First-principles data

Calculations on scandium at the tantalum position (ScTa) (4-fold site) in triclinic Ta$_{3}$Si (#1) (sublattice concentration 1/24) with r2SCAN+D3(BJ)-ATM (remark: doubtful: it includes the strain energy of another functional's geometry) yield a ΔE$_{sub}$ of 0.1 eV. With DFT-LDA, we obtain for a neutral fluorine vacancy (VF) in trigonal K$_{2}$IrF$_{6}$ (#164) (pure-element reservoirs, 27-atom supercell) (remark: doubtful: it includes the strain energy of another functional's geometry) a formation enthalpy of 4.5 eV. Calculations on a neutral Cd vacancy (site 4 of 4) in Cd6Se5Te (Pmm2) (24-atom cell) with DSH yield a calculated maximum gap around the Fermi energy of 1.385 eV and a calculated electronic gap between occupied and empty levels of 0.000 eV. With GGA-PBEsol, we obtain for Y8Ag2Ga (C2/m) a mean atomic volume of 27 Å³ per atom.